aqueous [MoOF3(OH)2]²⁻ (octahedral, doublet) was studied in B3LYP-D4/C-PCM with no outer waters, where its minimum molybdenum-to-fluorine bond distance equals 2.021 Å, its d_max(Mo–F) equals 2.071 Å, its bond length R(Mo–O_oxo) equals 1.714 Å and its Mo–O(hydroxide) bond distance equals 1.984 Å.
the [MoF₄(OH)₂]²⁻ anion in water (octahedral, triplet) was studied in B3LYP-D4/C-PCM with no outer waters, where its minimum molybdenum-to-fluorine bond distance equals 2.013 Å, its d_max(Mo–F) equals 2.032 Å and its Mo–O(hydroxide) bond distance equals 1.961 Å.
Within B3LYP-D4/C-PCM with no outer waters, aqueous-phase [MoOF₃(H₂O)₂] (distorted octahedral, doublet) is found to have a minimum molybdenum-to-fluorine bond distance of 1.921 Å, a d_max(Mo–F) of 1.936 Å, a bond length R(Mo–O_oxo) of 1.667 Å, a length of the shortest Mo–OH₂ bond of 2.148 Å and a longest Mo–O(H2O) bond of 2.361 Å.